DFT results

Formula & Space group & Case & Method & Result \\
\hline
AlAsInSb & R3m, #160 & - & PET-MAD-S 1.6+D3(BJ) (machine-learned potential) & lowest zone-centre optic mode frequency (negative when imaginary) 43.26 cm⁻¹ \\
Mo4SeTe7 & Pm & +3% biaxial strain in the (001) plane & DFT-LDA & harmonic average of the effective mass of holes over crystal directions 1.138 mₑ \\